Computed values

rhombohedral RbYbO2 (rubidium ytterbium oxide) in R-3m, #166, (10-14) surface plane, outermost layer O, subsurface RbYb, from the bulk band edges by r2SCAN -> E_vac − E_VBM 2.95 eV